Simulation summary

Task: estimate the transition-state theory on r2SCAN+rVV10 result for the reaction RuCpEt(CO)2 → Ru(C5H5)(CO)2* + Et* (RuCpEt(CO)2 = dicarbonyl(cyclopentadienyl)(ethyl)ruthenium) at a full inhibitor layer of acetic acid (bound by AcOH → C2H3O2* + ½ H2; 5.6 per nm²), less one molecule per cell, on bare TiN(100) (1.78 nm² cell, gas at 10 Pa) (remark: not checked against measurements; with estimated vibrations).
Answer: Arrhenius activation energy at 250 °C, relative to the adsorbed state 1.63 eV, log10 of the frequency factor for reaction of the adsorbed molecule in s⁻¹ at 250 °C 13.7, decadic logarithm of the rate coefficient in s⁻¹ for reaction out of the adsorbed state at 250 °C -2.0, log10 of the reverse rate constant in s⁻¹ at 250 °C 5.5 and log10 of the site-normalised forward rate (s⁻¹) at 250 °C, reverse step neglected -4.9

Task: estimate the transition-state theory on optB88-vdW//r2SCAN+rVV10 result for the reaction O-H* + Hf(NMe2)4 → O-Hf(NMe2)3* + HNMe2 (Hf(NMe2)4 = tetrakis(dimethylamido)hafnium) at a full inhibitor layer of (dimethylamino)dimethyl(3,3,3-trifluoropropyl)silane (bound by SiMe2(C2H4CF3)(NMe2) + H* → SiC5H10F3* + C2H7N; 1.7 per nm²), less one molecule per cell, on OH-terminated amorphous HfO₂ (6.7 OH nm⁻²) (lateral cell area 1.19 nm², under 10 Pa of gas) (remark: not checked against measurements; from a constrained structure, not a true saddle; one patch of a glass that a learned potential made; the true top may be higher; with estimated vibrations).
Answer: lg(r_net / s⁻¹) per site, competing pathways excluded, T = 150 °C 3.8, lg(r_net / s⁻¹) per site, competing pathways excluded, T = 250 °C 3.7 and lg(r_net / s⁻¹) per site, competing pathways excluded, T = 350 °C 2.1

Q: What does transition-state theory on optB88-vdW//r2SCAN+rVV10 give for the reaction [C4H9S]* + Mo(PhEt)2 → [C4H9S]Mo(PhEt)* + PhEt (Mo(PhEt)2 = bis(ethylbenzene)molybdenum) at a full inhibitor layer of butanethiol (bound by BuSH → C4H9S* + ½ H2; 6.1 per nm²), less one molecule per cell, on bare W(110) (1.48 nm² cell, gas at 10 Pa) (remark: not checked against measurements; a structure isn't fully relaxed; from a constrained structure, not a true saddle; the final products' energy is unknown; the reference layer relaxed to a lower form; with estimated vibrations)?
A: The lg(r_net / s⁻¹) per site, competing pathways excluded, T = 150 °C is -58.7, the lg(r_net / s⁻¹) per site, competing pathways excluded, T = 250 °C is -48.1 and the lg(r_net / s⁻¹) per site, competing pathways excluded, T = 350 °C is -40.8.

Task: estimate the HSE06-D3(BJ)//r2SCAN+rVV10 result for the reaction Mo(C6H6)(C6H6·H)* + H2 → MoH(C6H6)* + C6H6·H2 on methylated amorphous SiO2 (a model of SiOCH), with 2.8 Si-CH3 and 1.4 OH per nm², carrying the product of O-H* + Mo(C6H6)2 → O-Mo(C6H6)(C6H6·H)* (cell footprint 1.45 nm²) (remark: not checked against measurements; one patch of a glass that a learned potential made; the slab may have a lower form).
Answer: reaction energy before product desorption, relative to the separated reactants -0.05 eV, energy of the separated products relative to the separated reactants 0.97 eV, reaction energy from the separated reactants to the separated products, with the surface annealed 0.86 eV and byproduct desorption energy, E_des 1.02 eV

Q: What does optB88-vdW//r2SCAN+rVV10 give for bis(ethylcyclopentadienyl)ruthenium adsorbed on a full inhibitor layer of (dimethylamino)trimethylsilane (bound by SiMe3(NMe2) → SiC5H14N* + ½ H2; 2.0 per nm²) on clean copper (100) surface (cell footprint 1.01 nm²) (remark: not checked against measurements; crowded by its periodic images)?
A: The adsorption energy for molecular (undissociated) adsorption, negative if favourable is -1.05 eV.

Q: What does transition-state theory on rev-vdW-DF2//r2SCAN+rVV10 give for the reaction Hf(NMe2)4 → Hf(NMe2)3* + NMe2* (Hf(NMe2)4 = tetrakis(dimethylamido)hafnium) at a full inhibitor layer of butyltrihydroxysilane (bound by Si(nBu)(OH)3 → SiC4H11O3* + ½ H2; 5.1 per nm²), less one molecule per cell, on clean ruthenium (0001) surface (lateral cell area 1.57 nm², under 10 Pa of gas) (remark: not checked against measurements; from a constrained structure, not a true saddle; the final products' energy is unknown; the reference layer relaxed to a lower form; with estimated vibrations)?
A: The lg(r_net / s⁻¹) per site, competing pathways excluded, T = 150 °C is -51.5, the lg(r_net / s⁻¹) per site, competing pathways excluded, T = 250 °C is -43.0 and the lg(r_net / s⁻¹) per site, competing pathways excluded, T = 350 °C is -37.1.